Compound  System  Method  Remark  log10 of the net rate per site in s⁻¹ at 150 °C, for this reaction in the absence of competing ones  log10 of the net rate per site in s⁻¹ at 250 °C, for this reaction in the absence of competing ones  log10 of the net rate per site in s⁻¹ at 350 °C, for this reaction in the absence of competing ones
amorphous SiO₂ with 4.1 OH per 100 Å² of surface  reaction O-[C3H9Si]* + Si(NCO)4 → O-Si(NCO)3* + [C3H9Si]NCO at a full inhibitor layer of (dimethylamino)trimethylsilane (bound by SiMe3(NMe2) + H* → SiC3H9* + C2H7N; 2.8 per nm²), 1.45 nm² cell, gas at 10 Pa  transition-state theory on r2SCAN+rVV10  not checked against measurements; an unconfirmed saddle; one patch of a glass that a learned potential made; the separated products may be too high; the slab has a lower form; with estimated vibrations  -24.5  -20.5  -17.8